Computed values

| formula | symmetry | case | theory | remark | net μ_spin per cell [μ_B] | maximum site-projected spin moment [μ_B] |
|---|---|---|---|---|---|---|
| tetragonal Bi2O2Se (bismuth oxyselenide) | I4/mmm | neutral vacant Bi site, 25-site supercell | GGA-PBEsol | doubtful: the moment doesn't fit the electron count, so bands are partly filled on this k-mesh | 1.444 | 0.214 |
| orthorhombic ordered PbHf0.5Ti0.5O3 | Amm2 | neutral Hf antisite on the Pb site, 30-site supercell | GGA-PBEsol | doubtful: the moment doesn't fit the electron count, so bands are partly filled on this k-mesh | 0.843 | 0.384 |
| rock-salt BaO | Fm-3m | Cl substituting for O, 1 in 16 | r2SCAN+D3(BJ) | doubtful: the moment doesn't fit the electron count, so bands are partly filled on this k-mesh | 0.598 | 0.007 |
| KNaLi6Pb2O8 | P1 | neutral Pb vacancy (site 1 of 2), 36-atom cell | GGA-PBEsol | - | 4 | 0.728 |
| MgZnGeO4 | I212121 | neutral Ge vacancy, 28-atom cell | GGA-PBEsol | - | 4 | 0.706 |
| monoclinic ordered GaSe0.75S0.25 | Pm | Se-site As (site 3 of 3), 1 in every 12 substituted | HSE | doubtful | 0.000 | 0.000 |
| monoclinic ordered Ge0.5Si0.5O2 | P21 | Si-site Ga, 1 in every 4 substituted | SCAN | - | 1 | 0.207 |
| NaVO2 | C2/m | neutral Na vacancy, under +1.5% of biaxial strain in the (001) plane ({0001} on the underlying hexagonal axes), 36-atom cell | WC | not the ground state | 17 | 1.805 |
| RbAuSe | Cmcm | neutral Rb vacancy, under +1.6% of biaxial strain in the (100) plane, 24-atom cell | GGA-PBEsol | doubtful: the moment doesn't fit the electron count, so bands are partly filled on this k-mesh | 0.777 | 0.063 |
| tetragonal LuSi2NbO8 | I-4m2 | Si-site Ga (site 2 of 2), 1 in every 6 substituted | GGA-PBE | doubtful | 0.000 | 0.000 |
| BiSeI | Pnma | S substituting for I, 1 in 8 | r2SCAN+rVV10 | - | 1 | 0.443 |
| tetragonal Hf2PtNiGe2 | P-4m2 | Ni-site Au, 1 in every 4 substituted | optB88-vdW | doubtful | 0.185 | 0.016 |
| MgI2 (magnesium iodide) | - | neutral vacant I site in a sheet, 36-site supercell | r²SCAN | - | 1 | 0.056 |
| monoclinic ordered In0.5Ga0.25Al0.25N | Pm | neutral vacant Ga site, 32-site supercell | MS2 | - | 3 | 0.459 |
| tetragonal Rb2Mg2SbBi | P4mm | Mg-site Na, 1 in every 8 substituted | GGA-PBE | doubtful | 0.283 | 0.057 |
| In2Ga3PAs4 | Cm | Fe substituting for Ga (site 2 of 3), 1 in 9 | r²SCAN | - | 5 | 3.585 |
| M'-YTaO4 | P2/c | Zr substituting for Ta, 1 in 4 | GGA-PBE | doubtful | 0.000 | 0.000 |
| Hf2ZrTiO8 | Pmm2 | N substituting for O (site 2 of 6), 1 in 16 | GGA-PBE | - | 1 | 0.516 |
| In2GaAlAs4 | P-42m | neutral In vacancy, 32-atom cell | DFT-LDA | doubtful | 0.413 | 0.058 |
| rhombohedral La2YAlO6 | R-3 | O-site N, 16.7% N substitution | r²SCAN | - | 1 | 0.559 |
| VNbO4 | Imm2 | neutral O vacancy (next to 1 Nb and 2 V), 24-atom cell | HSEsol | - | 8 | 1.354 |
| tetragonal ordered W0.5Mo0.5O3 | P4cc | Mo-site vanadium, 1 in every 4 substituted | GGA-PBEsol | doubtful: the moment doesn't fit the electron count, so bands are partly filled on this k-mesh | 0.594 | 0.088 |
| SnSi2CGe2 | P3m1 | As substituting for Ge (3-fold site), under -2% of biaxial strain in the (0001) plane (on the ordered crystal's own axes), 1 in 8 | GGA-PBEsol | doubtful | 0.273 | 0.012 |
| Ge2Si | P3m1 | neutral Ge vacancy (site 7 of 8), 48-atom cell | GGA-PBEsol | doubtful | 0.222 | 0.045 |